DFT results

## monoclinic hafnium oxide, O-site Se (SeO), O site, CN = 4 (Hf), d_avg = 2.20 Å, M = 0 μB (q = +4), 1 μB (q = +3), metastable at q = +3
DD-r2SCAN results
remark: it has rearranged away from the named sites; one charge is never the lowest (negative U); an unsure charge correction; such values missed their lab check
emission FWHM at 0 K for electron capture in charge state +4: 0.59 eV

## diamond cubic silicon, Ag–H complex (Ag_Si–H_i), charge +1, spin 1/2, about C1 symmetry, nucleus: H with 1 Si at 1.55 Å and 1 Ag at 1.77 Å, part of the defect, 2.97 Å from the atom with the most spin
r2SCAN on HSE06 geometries results
A_iso(¹H): -9.39 MHz
¹H anisotropic hyperfine constant b (A∥ = a + 2b): 2.49 MHz
N↑ − N↓ in the atom's Voronoi cell: 0.024 electrons